DFT results

Calculations on L11 NiCu with PBEsol (remark: doubtful) yield a DOS within ~0.2 eV of EF of 0.848 states/eV per atom, a spin polarisation in the vicinity of the Fermi level of -25.14 % and a highest spin magnetic moment among all atomic sites of 0.206 μ_B.

Calculations on Al1 Ga2 N4 Sc1 (space group Cm, no. 8) with LDA (remark: doubtful: it includes the strain energy of another functional's geometry) yield a formation energy per atom of -1.12 eV atom⁻¹.

Calculations on O6 Pb1 Sn2 Sr1 (space group P4/mmm, no. 123) with r2SCAN (remark: doubtful) yield a hole effective mass (harmonic mean over directions) of 1.367 m0.

Calculations on Zn3InScO6 (space group R3m) with LDA (remark: doubtful: it includes the strain energy of another functional's geometry) yield a formation energy per atom of -2.08 eV atom⁻¹.